Computed values

Pt2AuGa2 (P4/mbm)
functional: LDA
remark: doubtful: it includes the strain energy of another functional's geometry
energy of formation: -0.46 eV/atom

Sr2Ni5PdSn (Cm)
functional: GGA-PBEsol
energy of formation: -0.11 eV/atom

awaruite (Ni3Fe), beryllium incorporated on the iron sublattice (BeFe), 1 out of 8
functional: AM05
remark: doubtful: it includes the strain energy of another functional's geometry
substitution energy: -0.50 eV

Ir2CuPd (F222)
functional: PET-OMat-S (machine-learned potential)
shear modulus (Hill average): 99.44 GPa
Young's modulus (Hill average): 262.7 GPa
energy of mixing from IrCu and IrPd in the I41/amd structure: -29.97 meV/atom
Poisson's ratio (Hill average): 0.321
longitudinal speed of sound in a polycrystal: 4.798 km/s
transverse speed of sound in a polycrystal: 2.463 km/s

Zr2FeSi2 (C2/m), (010) surface, 7.7 Å film
functional: HSE
work function: 4.01 eV

GaAlBN3 (Cc), neutral aluminum vacancy defect (VAl), calculated in a cell of 36 atoms
functional: GW (G₀W₀@r²SCAN)
calculated widest gap near the Fermi level: 3.029 eV

BaOsTeO6 (P312)
functional: AM05
largest spin moment on one atom: 0.980 μB

MgCuInTe3 (Cm)
functional: GGA-PBEsol
volume: 30.7 Å³/atom

rhombohedral arsenic(III) telluride, niobium incorporated on the tellurium sublattice (NbTe) (6-fold site), 1 out of 21
functional: LDA
remark: doubtful: it includes the strain energy of another functional's geometry
substitution energy: 1.65 eV

Rb2In2As2O (C2/m)
functional: HSE
mean electron mass: 0.17 m_e

YPdGe2 (Cmcm), (001) surface, 8.5 Å film
functional: r²SCAN
density of states within about 0.2 eV of the Fermi level: 0.445 states/eV per atom

lithium cadmium borate (P-1), (1 1 0) surface plane, 13.1 Å slab
functional: HSE
surface energy: 0.94 J/m2

Si11C (P-4m2), phosphorus incorporated on the silicon sublattice (PSi) (site 4 of 6), 1 out of 44
functional: GGA-PBEsol
density of states within about 0.4 eV of the Fermi level: 0.131 states/eV per atom

AlB2PAs2 (Imm2), (1 0 0) surface plane, 5.3 Å slab
functional: r²SCAN
work function: 5.49 eV

HfTi2CrC4 (P-1), boron incorporated on the carbon sublattice (BC) (next to 2 Cr, 1 Hf and 3 Ti), 1 out of 16
functional: HSE
density of states within about 0.4 eV of the Fermi level: 0.171 states/eV per atom
spin polarisation near the Fermi level: 37.19 %
net spin moment of the cell: 6.967 μB
largest spin moment on one atom: 2.140 μB

Sr2HfZrO6 (P4/m)
functional: GGA-PBEsol
bulk modulus: 160 GPa

CoCu3Al4 (P4/mmm), (1 1 0) surface plane, 10.3 Å slab
functional: r²SCAN+rVV10
net moment: 0.08 μB/atom

Fe2Pt2Ni3 (I4/mmm)
functional: GGA-PBEsol
net moment: 1.13 μB/atom

Cd2HgSSe2 (I-4m2)
functional: SCAN
mean electron mass: 0.04 m_e

Bi2Te3-type diindium tritelluride (R-3m), yttrium incorporated on the indium sublattice (YIn), 1 out of 14
functional: LDA
remark: doubtful: the cells may differ in a second way, such as a distortion that only some of them made, so their differences needn't come from the stated change
density of states within about 0.4 eV of the Fermi level: 0.274 states/eV per atom

Ag2Cr3TaS8 (P2/m), neutral chromium vacancy defect (VCr) (site 1 of 2), calculated in a cell of 28 atoms
functional: r²SCAN+rVV10
remark: not the ground state
net spin moment of the cell: 12 μB
largest spin moment on one atom: 2.838 μB

Sr2Sc2Ag2TeSe5 (Cm)
functional: PET-OMat-S+D3(BJ) (machine-learned potential)
shear modulus (Hill average): 27.38 GPa
Young's modulus (Hill average): 69.85 GPa
highest zone-centre vibration of the computed cell: 231.3 cm⁻¹
energy of mixing from SrScAgTe3 and SrScAgSe3 in the Cmcm structure: 0.107 meV/atom
Poisson's ratio (Hill average): 0.276
longitudinal speed of sound in a polycrystal: 3.904 km/s

FrKCl2 (R-3m), (11-20) surface plane, 7.0 Å slab
functional: r²SCAN
ionization energy: 5.61 eV

MoMn2B4 (Immm), (1 0 0) surface plane, 4.5 Å slab
functional: BEEF-vdW
density of states within about 0.2 eV of the Fermi level: 0.527 states/eV per atom
spin polarisation near the Fermi level: 27.87 %
largest spin moment on one atom: 2.660 μB